Computed values

When Pt3Zn2Ga (P-3m1) is calculated with r2SCAN meta-GGA, the R(450 nm) is 38 %, the R(550 nm) is 49 %, the R(633 nm) is 61 % and the R(650 nm) is 63 %. When TlPu2Cl6 (P-31m) is calculated with HSE06 hybrid DFT, the calculated energy gap is 0.58 eV.